Computed values

When the ClO4PbRe(110) surface (space group Pmn2_1, No. 31) is calculated with r²SCAN+rVV10, the semilocal ionisation energy is 8.74 eV and the semilocal electron affinity is 4.82 eV.

When the GePtZr(111) surface (space group F-43m, No. 216) is calculated with r²SCAN+rVV10, the semilocal ionisation energy is 4.46 eV and the semilocal electron affinity is 3.10 eV.

We ran r²SCAN+rVV10 on the As4INaO6(0001) surface (space group P6/mmm, No. 191) and found that its semilocal ionisation energy is 6.09 eV and its semilocal electron affinity is 3.07 eV.

We ran r²SCAN+rVV10 on the chalcopyrite BCuS2(110) surface and found that its semilocal ionisation energy is 5.33 eV and its semilocal electron affinity is 3.43 eV.

When the (110) surface of cadmium pyrovanadate (Cd2V2O7) (space group Fd-3m, No. 227) is calculated with r²SCAN+rVV10, the semilocal ionisation energy is 6.92 eV and the semilocal electron affinity is 5.31 eV.

When the (0001) surface of InGaS3 (space group P-3m1) is calculated with r²SCAN+rVV10, the semilocal ionisation energy is 5.42 eV and the semilocal electron affinity is 4.25 eV.

We ran r²SCAN+rVV10 on the HgN2O6(010) surface (space group Ccce, No. 68) and found that its semilocal ionisation energy is 8.62 eV and its semilocal electron affinity is 6.56 eV.

We ran r²SCAN+rVV10 on the (001) surface of TlCdAsS3 (space group C2/m) and found that its semilocal ionisation energy is 4.53 eV and its semilocal electron affinity is 2.98 eV.

When the CuNSeTh(0001) surface (space group R-3m, No. 166) is calculated with r²SCAN+rVV10, the semilocal ionisation energy is 4.99 eV and the semilocal electron affinity is 3.95 eV.

We ran r²SCAN+rVV10 on the FNpO3(001) surface (space group Immm, No. 71) and found that its semilocal ionisation energy is 8.51 eV and its semilocal electron affinity is 7.23 eV.

We ran r²SCAN+rVV10 on the (111) surface of Li2PbZnO4 (space group P2/m) and found that its semilocal ionisation energy is 5.56 eV and its semilocal electron affinity is 4.05 eV.

We ran r²SCAN+rVV10 on the alpha-zinc chloride(101) surface (atoms: as cut) and found that its semilocal ionisation energy is 8.75 eV and its semilocal electron affinity is 4.24 eV.